First-principles data

HSE06 at r²SCAN's lattice run on monoclinic HfO2 (P21/c), N on O's site next to interstitial H, charge +2, at a 3-fold site of O, C1 symmetry, local vibrational mode: the highest of 3, mainly a stretch of N-H finished: ν_harm = 3451 cm^-1
HSE06-D3//r²SCAN+rVV10 run on HBr adsorbed on a free monolayer of WS2, coverage 0.72 per nm², intact (remark: not checked against measurements) finished: energy of adsorption, negative when adsorption is favorable = -0.28 eV
DD-RSH-CAM run on 3R-MoS2 (R3m), Cu at the Mo position (Cu_Mo) (remark: this method missed its lab check) finished: q_max (stable charge states) = 0.00 e
ωB97X-D3(BJ) run on gaseous Al(OH)2, name: dihydroxoaluminium finished: Al–O distance (center to ligand) = 1.703 Å, angle between two Al–O bonds = 116 deg
ωB97X-D3(BJ) run on gaseous SiMe2(NiPr2), name: (diisopropylamido)dimethylsilicon finished: zero-point energy = 7.388 eV
rev-vdW-DF2 run on atomic H adsorbed on Ir(111) precovered with 16.5 Si per nm², 1.03 nm² cell (remark: the layer has a lower arrangement that the search missed; the layer is metastable) finished: adsorbate net charge from Bader charge analysis = -0.61 e, change in surface work function after adsorption = -0.09 eV, highest harmonic wavenumber of the adsorbate = 2054 cm^-1
ωB97M-V//ωB97X-D3(BJ) run on process GaBr2I(g) + e⁻ → GaBrI(g) + Br⁺(g) + 2e⁻ (remark: not checked against measurements) finished: 0 K thermochemical threshold energy = 15.07 eV
r²SCAN+rVV10 run on Al-doped polar orthorhombic Hf0.5Zr0.5O2 (Pca2₁) with Al on 6.25% of cation sites and charge-compensating vacancies on 1.56% of O sites, (001) film at -1% biaxial strain, one quasi-random Hf15Zr15Al2O63 cell finished: density (ρ) = 8.095 g cm⁻³, effective polar-mode frequency = 295 cm^-1
rev-vdW-DF2//r²SCAN+rVV10 run on hydroxylated α-cristobalite SiO2(101) (4.9 OH/nm², single silanols), etch step (*O)3Si(NH2) + H2O(g) → (*O)3Si(OH) + NH3(g) (H2O replacing NH2), 1.63 nm² cell (remark: not checked against measurements) finished: E_ads = E(surface + reactant) − E(surface) − E(reactant) = -0.70 eV, net energy change from isolated reactants to isolated products = -0.24 eV, overall reaction energy at the best site identified (reactants and products both separated) = -0.35 eV, energy of reaction from infinitely separated reactants to surface-bound products prior to desorption = -0.51 eV, energy required to desorb the volatile reaction product = 0.27 eV
PBEsol run on GaN (P63mc), wurtzite structure, in tension along [10-11], other stresses relaxed finished: true stress σ at a tensile strain of 1% = 2.46 GPa, true stress σ at a tensile strain of 2.5% = 6.19 GPa, true stress σ at a tensile strain of 5% = 12.4 GPa, true stress σ at a tensile strain of 7.5% = 18.3 GPa, true stress σ at a tensile strain of 10% = 23.8 GPa, true stress σ at a tensile strain of 12.5% = 28.7 GPa
ωB97M-V//ωB97X-D3(BJ) run on gas-phase ion-pair dissociation e⁻ + GaFBr2 → GaBr2⁺ + F⁻ + e⁻ (remark: not checked against measurements) finished: 0 K thermochemical threshold energy = 9.57 eV
r²SCAN+rVV10 on r²SCAN geometries run on K_i in amorphous Nb2O5, charge +1, mean over cells (remark: not checked against measurements; a learned potential made the glass) finished: energy barrier to migrate 10 Å from the most stable site = 2.43 eV